Simulation summary

1. orthorhombic CaZn₃Al₂ intermetallic in Cmcm: r²SCAN C44 14.9 GPa, C55 36.1 GPa, C66 66.3 GPa
2. orthorhombic CoAl₂ intermetallic in Fddd: r²SCAN E_form -0.34 eV atom⁻¹
3. rhombohedral cesium yttrium hafnium sulfide (Cs₃Y₃HfS₈) in R3̄m: HSE computed direct gap E_g^dir 2.80 eV, computed electronic band gap E_g with SOC included 2.75 eV, computed SOC-corrected minimum direct gap 2.75 eV
4. K2PtF6 in P-3m1: r²SCAN computed electronic band gap 3.17 eV
5. orthorhombic calcium scandium sulfide (CaSc₂S₄) in Cmcm: r²SCAN m_e* 0.65 m0
6. monoclinic bismuth palladium zirconium oxide (Bi₂PdZrO₆) in C2: r²SCAN m_e* 1.10 m0
7. orthorhombic scandium rhodium silicide (Sc₆Rh₅Si) in Cmmm: r²SCAN Drude plasma energy ħΩ_p 3.81 eV, Fermi velocity v_F (rms) 5.13 ×10⁵ m/s, figure of merit ρ_0λ 18.4 ×10⁻¹⁶ Ω m², minimum plasma energy ħω_p 3.56 eV, maximum plasma frequency 4.00 eV, product of bulk resistivity and mean free path (ρ_0λ) along the optimal axis 17.1 ×10⁻¹⁶ Ω m²
8. rhombohedral magnesium hafnium arsenide (MgHfAs₂) in R3̄m: r²SCAN DOS at E_F 0.15 per eV per atom